DFT results

Rb₄PtPdC₄ (P3̄m1) | DFT (PBEsol) | lattice constant a 5.339 Å | lattice constant c 10.43 Å | density 4.457 g/cm³ | mean distance to the nearest neighbour 2.155 Å | shortest distance between two atoms 1.274 Å
Cu₄SbAs (P4mm), P substitutional on As (P_As), 1 in 4 | optB88-vdW | density of states within about 0.4 eV of the Fermi level 0.311 states/eV per atom
InGa₃S₄ (P3m1), neutral Ga-site vacancy (V_Ga) (site 2 of 3), 32-atom cell, from the pure elements | PET-OMat-S+D3(BJ) (machine-learned potential) | formation energy 3.17 eV
LiIO₃ (P6₃), neutral Li-site vacancy (V_Li), 30-atom cell, from the pure elements | DFT (PBE) | formation energy 4.87 eV